DFT results

We ran r²SCAN on Nd2(SO4)3 (C2/c) and found that its hole effective mass perpendicular to the ab plane is 5.2 m_e, its hole effective mass along a is 11 m_e and its hole mass along the b-axis is 29 m_e.
We ran r²SCAN on Y3Rh4In4 (Immm) and found that its In-site V_zz is -9.25 ×10²¹ V/m², its asymmetry parameter of the electric field gradient at In is 0.02, its absolute value of the nuclear quadrupole coupling constant of indium is 173 MHz and its position of the highest-frequency peak in the indium NQR spectrum is 28.8 MHz.
We ran r²SCAN on RuPtP (Pnma) and found that its number of electrons in occupied 4d states per Ru atom is 7.3, its DOS-weighted average of E − E_F over occupied Ru 4d states is -2.93 eV, its number of electrons in occupied 5d states per Pt atom is 8.8, its DOS-weighted average of E − E_F over occupied Pt 5d states is -4.17 eV, its number of electrons in occupied 3p states per P atom is 3.3 and its DOS-weighted average of E − E_F over occupied P 3p states is -6.21 eV.
When YPtSi (Pnma) is calculated with r²SCAN, the NN Pt–Si separation is 2.50 Å and the NN Y–Si separation is 2.97 Å.
When PbNpBr6 (R-3) is calculated with HSE06, the computed minimum direct energy gap is 2.71 eV.
We ran HSE06 on KCaAlH6 (P312) and found that its computed electronic band gap is 3.51 eV.
We ran r2SCAN+rVV10 on BaInTe2 (P21/c) and found that its computed E_gap with SO coupling is 0.00 eV.
We ran r²SCAN on LaMnZn11 (C2/m) and found that its ρλ figure of merit along the worst transport axis is 32.8 ×10⁻¹⁶ Ω m².
We ran r2SCAN+rVV10 shifted to the HSE06 gap on CsTlHgBr4 (P21/m) and found that its refractive index along a* (λ = 589 nm) is 2.01, its real part of the refractive index for E ∥ b at 589 nm is 2.02 and its refractive index along the c axis at 589 nm is 2.12.
When AuRhF6 (R-3) is calculated with r²SCAN, the valence band edge splitting ΔE_v between spin channels is 0.08 eV and the energy of the other spin channel's band edge above the conduction band minimum is 1.71 eV.
When Mg2Pd9Sb (P4/mmm) is calculated with r²SCAN, the lightness in the CIE L*a*b* color space is 83, the a* coordinate in CIELAB color space is 1, the CIELAB b* (+ yellow, − blue) is 0.00 and the CIELAB chroma C* is 1.
When Hf2MoGa5 (I4/mmm) is calculated with r²SCAN, the Hf-site V_zz is -18.6 ×10²¹ V/m², the asymmetry parameter of the electric field gradient at Hf is 0.02, the absolute value of the nuclear quadrupole coupling constant of hafnium is 1517 MHz, the position of the highest-frequency peak in the hafnium NQR spectrum is 325 MHz, the Mo-site V_zz is 7.18 ×10²¹ V/m² and the asymmetry parameter of the electric field gradient at Mo is 0.00.